Relaxed structures from a DFT study of the gas-phase protolysis MoHCp2I + HI → MoCp2I2 + H2

They can include metastable forms and fragments. Learned potentials proposed many of the starting structures.

A free molecule (10 C, 10 H, 2 I and 1 Mo atoms, singlet), relaxed in ωB97X-D3(BJ):
23
pbc="F F F"
Mo 0.001 -0.415 0.174
C -0.655 -0.171 -1.974
H 0.044 -0.197 -2.807
C -1.048 0.971 -1.202
H -0.705 1.991 -1.362
C -1.999 0.559 -0.213
H -2.499 1.184 0.524
C -2.245 -0.826 -0.438
H -2.919 -1.453 0.14
C -1.433 -1.267 -1.503
H -1.381 -2.287 -1.872
C 0.954 0.731 1.951
H 0.455 0.769 2.916
C 0.814 1.655 0.903
H 0.18 2.541 0.92
C 1.625 1.218 -0.197
H 1.721 1.718 -1.16
C 2.267 0.023 0.169
H 2.943 -0.564 -0.448
C 1.817 -0.315 1.488
H 2.102 -1.2 2.051
I 1.029 -2.912 -0.404
I -1.066 -1.755 2.341

The reactants' complex (10 C, 12 H, 2 I and 1 Mo atoms, singlet), relaxed in ωB97X-D3(BJ):
25
pbc="F F F"
Mo 0.111 -0.318 0.267
C -2.154 -0.091 0.713
H -2.544 0.495 1.543
C -1.834 0.403 -0.587
H -1.987 1.422 -0.939
C -1.364 -0.712 -1.353
H -1.11 -0.689 -2.409
C -1.364 -1.881 -0.522
H -1.086 -2.893 -0.808
C -1.88 -1.48 0.738
H -1.997 -2.125 1.604
C 1.945 1.093 0.424
H 2.069 1.826 1.219
C 1.246 1.296 -0.803
H 0.788 2.227 -1.131
C 1.344 0.074 -1.545
H 0.981 -0.079 -2.558
C 2.073 -0.886 -0.768
H 2.341 -1.9 -1.056
C 2.457 -0.228 0.43
H 3.012 -0.68 1.247
H -0.113 0.766 1.513
I 0.697 -1.787 2.546
I -1.046 3.855 1.076
H -0.584 2.291 1.161
